{"formula": "Si-Si bond cleavage by aqueous HF₂⁻ in the Si(OSiH₃)(SiH₃)₂-SiH₃ cluster model of silicon beneath its native oxide", "case": "3 additional explicit water molecules, 1 M etchant, associative mechanism", "xc": "ωB97M-V/C-PCM//B3LYP-D4", "remark": "this method missed its lab check", "largest free energy barrier at 25 °C measured from the reactants or any preceding minimum [kJ/mol]": 78.4, "log10 of the per-bond transition state theory rate in s⁻¹ at 25 °C in 1 M etchant": -0.9}
{"formula": "reaction Si(SiH₃)(OH)₂-SiH₃ + HF (Si-Si cleavage, aqueous, Si cluster model)", "case": "1 further explicit water, etchant at 1 mol/L, associative path", "xc": "ωB97M-V/C-PCM//B3LYP-D4", "remark": "this method missed its lab check", "largest free energy barrier at 25 °C measured from the reactants or any preceding minimum [kJ/mol]": 102.6, "log10 of the per-bond transition state theory rate in s⁻¹ at 25 °C in 1 M etchant": -5.2}
{"formula": "the aqueous cleavage of the Si-N bond of Si(NH2)3-NH2 (a cluster model of silicon nitride) by HF2⁻", "case": "2 further explicit waters, etchant at 1 mol/L, an alternative to the lowest path found, associative path", "xc": "PBE0-D3(BJ)/SMD//B3LYP-D4", "remark": "this method missed its lab check; ωB97M-V's Si-N barriers are far below those from measured etch rates", "largest free energy barrier at 25 °C measured from the reactants or any preceding minimum [kJ/mol]": 47.8}
{"formula": "Si-Si oxidation in the Si(SiH₃)(OH)₂-SiH₃ silicon cluster model by Br₂(aq)", "case": "single-step oxidation in 1 M etchant, 3 extra water molecules treated explicitly", "xc": "ωB97M-V/C-PCM//B3LYP-D4", "remark": "this method missed its lab check", "largest free energy barrier at 25 °C measured from the reactants or any preceding minimum [kJ/mol]": 69.9, "log10 of the per-bond transition state theory rate in s⁻¹ at 25 °C in 1 M etchant": 0.5}
{"formula": "H₃O⁺-assisted Si–O bond scission by HF in the gallium silicate cluster Si(OH)₃-OGa(OH)₂(H₂O) in water", "case": "3 additional explicit water molecules, 1 M preassociated etchant, alternative associative pathway, not the lowest path found", "xc": "ωB97M-V/C-PCM//B3LYP-D4", "remark": "this method missed its lab check; the metal has fewer neighbors than in many solids, so may react far more easily than its film; the metal may hold too few waters; forms with a further bridge, which can be much lower, were left out", "largest free energy barrier at 25 °C measured from the reactants or any preceding minimum [kJ/mol]": 59.4}
{"formula": "aqueous Sc(OH)F(H₂O)-OSc(OH)₂(H₂O) + HF + H₃O⁺ reaction (Sc–O cleavage, Sc₂O₃ cluster model)", "case": "alternative to the lowest reaction path found, bond from metal to entering group formed first, 3 extra explicit waters, c(etchant) = 1 mol/L, etchant fragments already together", "xc": "LC-ωPBE-D3(BJ)/SMD//B3LYP-D4", "remark": "this method missed its lab check; the metal has fewer neighbors than in many solids, so may react far more easily than its film; the metal may hold too few waters; ωB97M-V's barriers on metals are below measured ones; forms with a further bridge, which can be much lower, were left out", "largest free energy barrier at 25 °C measured from the reactants or any preceding minimum [kJ/mol]": 51.0}
{"formula": "aqueous cleavage of the Zn-O bond of Zn(OH)(H2O)2-OGa(OH)2(H2O) (a cluster model of an oxide of In, Ga, Zn or Sn, such as IGZO or ITO) by HF with H3O⁺", "case": "1 M pre-complexed etchant, +3 explicit H2O, new metal-ligand bond forms first", "xc": "PBE0-D3(BJ)/SMD//B3LYP-D4", "remark": "this method missed its lab check; the metal has fewer neighbors than in many solids, so may react far more easily than its film; the metal may hold too few waters; ωB97M-V's barriers on metals are below measured ones; forms with a further bridge, which can be much lower, were left out", "largest free energy barrier at 25 °C measured from the reactants or any preceding minimum [kJ/mol]": 29.1, "log₁₀(k_TST/s⁻¹) per bond (25 °C, [preassociated etchant] = 1 M)": 7.7}
{"formula": "aqueous cleavage of the Ge-O bond of Ge(GeH3)2(OH)-OGeH3 (a cluster model of germanium's native oxide) by HF with H3O⁺", "case": "3 additional explicit water molecules, 1 M preassociated etchant, alternative associative pathway, not the lowest path found", "xc": "ωB97M-V/C-PCM//B3LYP-D4", "remark": "this method missed its lab check", "largest free energy barrier at 25 °C measured from the reactants or any preceding minimum [kJ/mol]": 21.9}